Computed values

hcp Tc (P63/mmc) by r2SCAN (remark: metallic, and in good metals electrons carry most of the heat) → ratio of bulk modulus to shear modulus 2.43, longitudinal sound velocity vL 6.57 km s⁻¹, sound velocity vT (shear mode) 3.39 km s⁻¹, average speed of sound 3.79 km s⁻¹, Debye temperature (ΘD) 466 K, κ_min 1.3 W m-1 K-1; vs observed: longitudinal speed of sound 6220 m/s, or 6.22 km/s (hcp, polycrystal, 298 K), transverse speed of sound 3270 m/s, or 3.27 km/s (hcp, polycrystal, 298 K), Debye temperature 422 K (298 K)
trigonal CaMnRuO6 (No. 149) by r2SCAN+U → worst-axis ρ0λ 97.9 ×10⁻¹⁶ Ω m², transport spin polarization Pt -100 %
tetragonal Cr3MnRh4 (No. 139) by r2SCAN → worst-axis ρ0λ 10.4 ×10⁻¹⁶ Ω m²
monoclinic Rb3SnCl6 (No. 14), 119Sn Mössbauer spectrum by r2SCAN+rVV10 → chemical isomer shift of tin relative to SnO2 or CaSnO3 2.72 mm/s, ΔEQ(Sn) -0.12 mm/s, Vzz at the Sn nucleus 1.36 ×10²¹ V/m², EFG asymmetry parameter η at the Sn site 0.66
La4CoAg (C2/c) by r2SCAN → mean Bader basin volume V_Bader of La 30.3 Å3, mean Bader basin volume V_Bader of Co 22.3 Å3, mean Bader basin volume V_Bader of Ag 34.8 Å3
tetragonal Fr2PbBr2Cl2 (No. 139) by r2SCAN+rVV10 → formation energy -1.78 eV per atom
V5Zn2 (I4/mmm) by r2SCAN → ωp 3.13 eV, RMS Fermi velocity 3.00 ×10⁵ m/s, ρλ 15.9 ×10⁻¹⁶ Ω m², lowest plasma frequency ωp 1.38 eV, maximum plasma energy ħω_p 3.71 eV, product of resistivity and electron mean free path along the most favourable axis 11.4 ×10⁻¹⁶ Ω m²
cubic CoNiZnGa (No. 216) by r2SCAN → mean Bader basin volume V_Bader of Co 11.9 Å3, mean Bader basin volume V_Bader of Ni 12.2 Å3, mean Bader basin volume V_Bader of Zn 11.0 Å3, mean Bader basin volume V_Bader of Ga 12.1 Å3
tetragonal Pd7Ge2Bi (No. 139) by r2SCAN → color coordinate L* 81, a* coordinate in CIELAB color space -1, color parameter b* 6, colour coordinate C* (CIELAB) 6
monoclinic SrRuO3 (No. 12) by r2SCAN → energy separation between the two highest valence bands 0.37 eV
monoclinic RbK5F6 (No. 12) by r2SCAN → convex hull distance ΔE_hull 4 meV atom⁻¹, cohesive energy of the solid 3.77 eV per atom, mass density 2.82 g/cm3
trigonal Nb3ICl7 (No. 156) by r2SCAN+rVV10 → convex hull distance ΔE_hull 15 meV atom⁻¹, cohesive energy of the solid 4.33 eV per atom, mass density 3.94 g/cm3, ΔEf with SOC -1.513 eV per atom
monoclinic Ba2GeSi (No. 11) by r2SCAN → mean Bader basin volume V_Bader of Ba 31.1 Å3, mean Bader basin volume V_Bader of Ge 34.0 Å3, mean Bader basin volume V_Bader of Si 33.2 Å3
La12SnSi5 (Immm) by r2SCAN → worst-axis ρ0λ 72.0 ×10⁻¹⁶ Ω m²
Ta4NbIn (C2/m) by r2SCAN → Vzz at the Nb nucleus 11.3 ×10²¹ V/m², EFG asymmetry parameter η at the Nb site 0.11, modulus of the niobium nuclear quadrupole coupling e²Qq/h 87.2 MHz, position of the highest-frequency peak in the niobium NQR spectrum 14.5 MHz, Vzz at the In nucleus -3.52 ×10²¹ V/m², EFG asymmetry parameter η at the In site 0.08
hexagonal Ta2Fe3Pt (No. 194) by r2SCAN → worst-axis ρ0λ 23.1 ×10⁻¹⁶ Ω m²